Computed values

[transition-state theory on r2SCAN+rVV10 (no better than guessing on published processes)] bare Ru(0001) against SiOCH (modelled by methylated amorphous SiO2 with 2.8 Si-CH3 and 1.4 OH per nm²), initial uptake of bis(acetylacetonato)dicarbonylruthenium after the inhibitor aniline (100 Pa; a layer with a one-molecule gap in each cell wherever it stays), 10 Pa precursor partial pressure (remark: this method missed its lab check on sticking probabilities; first steps on ideal surfaces, not a film's selectivity; one patch of a glass that a learned potential made; the limits are for a further step that takes 1 s or no time; the slab may have a lower form; this approach missed its lab check on selectivity; uptake on Ru(0001) may be too high; uptake on SiOCH is rough): lower limit of the common logarithm of the Ru(0001)-to-SiOCH uptake-rate ratio at 150 °C = 10.5, maximum log10 ratio of uptake rates, Ru(0001) over SiOCH, at 150 °C (upper bound) = 12.1